Computed values

At the AM05 level, PbSn2Co3Th3 (Amm2) (remark: doubtful: it includes the strain energy of another functional's geometry) shows an enthalpy of mixing ΔH_mix from the P-62m end members ThCoSn and ThCoPb of -2.568 meV atom⁻¹.

At the AM05 level, Pb2SnCo3Th3 (Amm2) (remark: doubtful: it includes the strain energy of another functional's geometry) shows an enthalpy of mixing ΔH_mix from the P-62m end members ThCoSn and ThCoPb of -3.514 meV atom⁻¹.